Ti4Al5(110) surface (I4/mmm, no. 139), film thickness 18.3 Å by PBEsol -> surface energy 2.01 J/m²